With r2SCAN+D3(BJ), we obtain for P substituting for S (next to 2 Ac, 1 La and 3 Rb) in Rb2AcLaS4 (P2/m) (1 in 16) a total magnetization of the cell of 1 μ_B and a largest on-site spin moment of 0.636 μ_B.
Calculations on neutral B at an interstitial site (B_i) in GaPd14Cr (P4/mmm) (32-atom cell) with GGA-PBEsol yield a DOS near E_F (about ±0.4 eV) of 1.099 states/eV per atom, a spin polarization P close to the Fermi level of 16.84 % and a largest on-site spin moment of 2.709 μ_B.
With PBE0-1/3, we obtain for HgMg3SSe3 (Pm) a computed band gap of 3.5 eV.
With r²SCAN, we obtain for C substituting for O (next to 4 Ca) in Ca2Nb2O7 (Fd-3m) (1 in 28) a total magnetization of the cell of 2.078 μ_B.
Calculations on the RhRu4Sc5 (110) surface (P4/mmm) (4.5 Å film) with r2SCAN+SOC yield a work function of 3.6 eV.
With SCAN+rVV10, we obtain for Ta incorporated on the Nb sublattice (Ta_Nb) (site 2 of 2) in Nb2HfSi2C5 (Cm) (1 in 6) a DOS near E_F (about ±0.4 eV) of 0.298 states/eV per atom.
With HSE, we obtain for the (100) surface of LaAgOSe (P4/nmm) (8.2 Å film) a computed direct gap E_g,dir of 1.811 eV.
With HSE, we obtain for the (110) surface of PdCuZnAl (P4mm) (8.6 Å film) (remark: doubtful: it includes the strain energy of another functional's geometry) a surface energy of 1.2 J m⁻².
Calculations on Al5In2P3As4 (R3m) with r2SCAN+D3(BJ)-ATM yield a computed width of the largest electronic gap close to E_F of 1.569 eV and a computed occupied-unoccupied gap of 1.569 eV.
With r2SCAN+D3(BJ)-ATM, we obtain for Cu incorporated on the Mg sublattice (Cu_Mg) in ZnMgS2 (P-4m2) (1 in 8) a computed width of the largest electronic gap close to E_F of 2.671 eV and a computed occupied-unoccupied gap of 0.000 eV.
With HSE, we obtain for the TlCsO2 (11-20) surface (R-3m) (7.1 Å film) an avg. NN distance r_NN of 2.278 angstrom, a film thickness measured between the outermost atomic centers of 7.169 angstrom and a minimum distance between any two atoms of 2.033 angstrom.
Calculations on Pb2CdSnTe4 (P4/mmm) with vdW-DF-cx yield a cell volume per atom of 32 Å³ per atom.
Calculations on the Ga4Sc3Ge2 (10-10) surface (P-62m) (17.8 Å film) with N12 (remark: doubtful: it includes the strain energy of another functional's geometry) yield a surface energy of 1.2 J m⁻².
Calculations on a (110) thin film of In2Sc3Mg (about 8 Å thick) with r²SCAN yield a DOS near E_F (about ±0.2 eV) of 1.173 states/eV per atom.
Calculations on Ga2In2La3 (C2/m) with PET-OMAD-S (machine-learned potential) yield a formation energy of -0.6 eV/atom.
Calculations on a neutral Ga-on-Ru antisite defect (Ga_Ru) in Ga2PdRu (Fm-3m) (32-atom cell, from the pure elements) with MS0 (remark: doubtful: it includes the strain energy of another functional's geometry) yield an E_f of 1.4 eV.
With vdW-DF3-opt2, we obtain for a neutral In monovacancy (V_In) (site 3 of 3) in In5Sc3 (Cmmm) (32-atom cell, In-rich) (remark: doubtful: it includes the strain energy of another functional's geometry) an E_f of 1.6 eV.
Calculations on the AuCaSr2 (110) surface (Pnma) (9.4 Å film) with MS-PBEl yield a DOS near E_F (about ±0.2 eV) of 0.885 states/eV per atom.
With HSE, we obtain for a (100) thin film of Au3BaGe (about 12 Å thick (on the ordered crystal's own axes), with Zn for the outermost Au) a work function of 3.7 eV.
Calculations on V3Ti (P4/nmm) with SevenNet-l3i5 (machine-learned potential) (remark: without LO-TO splitting) yield a maximum zone-center phonon frequency (no LO-TO splitting) of 217 1/cm.
Calculations on HgZn3Se4 (P3m1) with r²SCAN yield a formation energy of -0.7 eV/atom.
With DFT-LDA, we obtain for a (100) film of YHfSb (about 8 Å thick (on the ordered crystal's own axes)) a DOS near E_F (about ±0.2 eV) of 1.230 states/eV per atom.
Calculations on Co2RhHf3 (P4/mmm) with GGA-PBEsol yield a DOS near E_F (about ±0.4 eV) of 0.949 states/eV per atom and a spin polarization P close to the Fermi level of -4.90 %.
Calculations on Rh incorporated on the Zr sublattice (Rh_Zr) in zircon (ZrSiO4) (1 in 6) with mBEEF yield a total magnetization of the cell of 3 μ_B and a largest on-site spin moment of 1.918 μ_B.
With GGA-PBEsol, we obtain for MnPdS2 (R-3m) an a-axis lattice constant of 3.111 angstrom, a lattice parameter c of 21.76 angstrom, a D_calc of 6.159 g/cm³, an avg. NN distance r_NN of 2.258 angstrom and a minimum distance between any two atoms of 2.257 angstrom.
With MACE-MPA-0 (machine-learned potential), we obtain for AuPd8Fe2 (C2/m) a bulk modulus B_0 of 155 GPa.
Calculations on Lu incorporated on the Ba sublattice (Lu_Ba) in cubic perovskite ZrBaO3 (1 in 8) with r2SCAN+SOC (remark: doubtful) yield a ΔE_sub of 2.3 eV.
With GGA-PBEsol, we obtain for RhMo2Ta3 (Cmmm) a formation energy of -0.3 eV/atom.
Calculations on MoPt2Cu (P4/mmm) with GGA-PBEsol yield a stiffness matrix element C13 of 199.2 GPa, a stiffness matrix element C33 of 336.7 GPa, a stiffness matrix element C44 of 144.2 GPa, a ν_VRH of 0.294, a speed of sound (longitudinal, polycrystalline) of 5.062 km s⁻¹ and an aggregate shear-wave velocity V_S of 2.733 km s⁻¹.
With GGA-PBEsol, we obtain for the AlCo5 (10-10) surface (P-62m) (11.2 Å film) an avg. NN distance r_NN of 2.392 angstrom, a film thickness measured between the outermost atomic centers of 9.712 angstrom and a minimum distance between any two atoms of 2.329 angstrom.
Calculations on a nanosheet of Sn3TaS6Se2 with EV93 yield a DOS near E_F (about ±0.4 eV) of 0.175 states/eV per atom.
Calculations on a neutral Sb-on-Ga antisite (site 6 of 7) in Ga7AlAsSb7 (R3m) (48-atom cell, from the pure elements) with DFT-LDA (remark: doubtful: it includes the strain energy of another functional's geometry) yield an E_f of 1.8 eV.